Simulation summary

With r²SCAN molecular dynamics, we obtain for the recoil ejection of Ni from the surface of adsorbate-free Ni(110) (Ni PKA (outermost, 7 Ni–Ni bonds to the surface), E_PKA = 5.728 eV at 0° to the outward normal, 0.68 nm² cell, 0 K, 1 trajectory) a strongest attractive force pulling the nickel atom back towards the surface of 2.30 eV/Å, a height gained by the nickel atom at the force maximum of 0.93 angstrom, an off-normal flight angle at the point of Ni escape of 1 °, a kinetic energy of the outgoing nickel atom transverse to the surface normal as it comes free of 0.00 eV, a total kinetic energy of the slab atoms at the moment the Ni comes clear of 0.21 eV and a max atomic displacement (slab atoms, at the time of Ni escape) of 0.20 angstrom.